* NaGe₃P₃ (space group Pmc2₁, orthorhombic), temperature: 300: Boltzmann equation in PET-MAD, on a structure that the potential relaxed and DFT didn't off-diagonal share of the lattice thermal conductivity at 300 K in an MLIP-based BTE calculation 2.58 %, τ_4ph⁻¹/τ_tot⁻¹ for heat-carrying phonons at T = 300 K (machine-learned potential, Boltzmann equation) 10.7 %, Λ at κ_cum/κ_L = 0.5 (MLP-based phonon BTE, 300 K) 22.8 nm, lattice thermal conductivity along the a axis at 300 K from the Boltzmann transport equation with a machine learning interatomic potential 9.09 W/mK, lattice thermal conductivity along the b axis at 300 K from the Boltzmann transport equation with a machine-learning potential 0.83 W/mK, MLIP-based BTE lattice thermal conductivity along c at 300 K 1.94 W/mK
* chalcopyrite CdSiAs2 (space group I-42d), temperature: 300: Boltzmann equation in PET-MAD, on a structure that the potential relaxed and DFT didn't off-diagonal share of the lattice thermal conductivity at 300 K in an MLIP-based BTE calculation 1.37 %, τ_4ph⁻¹/τ_tot⁻¹ for heat-carrying phonons at T = 300 K (machine-learned potential, Boltzmann equation) 12.4 %, Λ at κ_cum/κ_L = 0.5 (MLP-based phonon BTE, 300 K) 235.2 nm, lattice thermal conductivity along the a axis at 300 K from the Boltzmann transport equation with a machine learning interatomic potential 8.83 W/mK, lattice thermal conductivity along the b axis at 300 K from the Boltzmann transport equation with a machine-learning potential 8.83 W/mK, MLIP-based BTE lattice thermal conductivity along c at 300 K 8.24 W/mK